Simulation summary

compound	symmetry	case	method	remark	electron affinity χ [eV]	experiment
InGaSe2	R3m	sheet, 2 layers	PBE+D3(BJ)	doubtful	4.36	-
rutile GeO2	P42/mnm	(001) surface, 5.8 Å film	PBE	-	5.83	-
HfWO₄ (100)	#31	9.1 Å slab	r2SCAN	-	2.68	-
CaCl2-type CaBr2	Pnnm	(001) surface, 4.3 Å film	HSE06	-	2.25	-
SnPtS₄ (110)	#74	5.1 Å slab	PBE	-	5.22	-
LaYO3	P3m1	(11-20) surface, 7.6 Å film	HSE06@PBE	-	1.11	-
CoC₂N₂S₂	#12	freestanding sheet, 3L	r2SCANh	doubtful	4.39	-
Gd₂O₂Se (11-20)	#164	5.8 Å slab	PBEsol	-	2.76	-
Lu₂Si₂O₇ (110)	#12	5.3 Å slab	PBEsol	-	2.90	-
ilmenite LiNbO₃ (0001)	-	14.2 Å slab	LDA	-	3.12	LiNbO3 (R3c): electron affinity 1.5 eV
NiWO4	P2/c	(001) surface, 7.4 Å film	PBE	-	6.04	-
delafossite LaCuO2	R-3m	(11-20) surface, 5.7 Å film	r2SCAN	-	1.38	-
Bi2O2Se	I4/mmm	(101) surface, 11.1 Å film	LDA	-	3.52	-
LuScO3	P3m1	(11-20) surface, 5.1 Å film	LDA	-	1.92	-
In₃P₂As (100)	#119	4.3 Å slab	PBEsol+D3	-	3.54	-
Ga₄TeSeS₂	#8	freestanding sheet, 2L	r2SCAN+D3(BJ)	doubtful	4.32	-
HfTa₂O₆ (11-20)	#164	5.4 Å slab	PBEsol	-	3.08	-
MgCdZn₂O₄ (010)	#8	5.0 Å slab	PBE+D3(BJ)	-	3.92	-
CsNC (010)	#38	8.6 Å slab	PBEsol	-	1.36	-
GaAl₅N₆ (10-10)	#157	9.4 Å slab	WC	-	2.97	-
RbGaF4	-	(100) film, about 7 Å thick (on the ordered crystal's own axes), with Br for the outermost F	PBE	-	2.72	-
zinc-blende BeS	F-43m	(110) surface, 10.3 Å film	PBE	-	3.57	-
RbBSe3	P21/c	(010) surface, 18.4 Å film	PBEsol	-	2.19	-
Bi₂Te₂Se	#166	freestanding sheet, 3L	PBE+D3	-	4.65	-